| compound | symmetry | case | functional | remark | result |
|---|---|---|---|---|---|
| Au2 Ga1 Zn1 | P63/mmc | pressure: 5 GPa | r2SCAN meta-GGA | - | near-Fermi-level density of states (DOS, window half-width ≈ 0.2 eV) 0.177 states/eV per atom |
| Ag1 Pd4 W1 | Pmmm | - | DFT (PBEsol) | doubtful: the cell isn't fully relaxed | average volume per atom 14.9 A^3/atom |